Crystal & Symmetry & Case & Theory & WF [eV] \\
\hline
Ru6AlSi5 & Immm & (001) surface, ending in Ru2Si2 over Ru2AlSi & r2SCAN meta-GGA & 4.9 \\
Sc$_{3}$HfAl$_{8}$ & R3m, #160 & (10-11) face, top layer half a plane of Al, then Sc, 3 Al and Hf & r2SCAN meta-GGA & 3.9 \\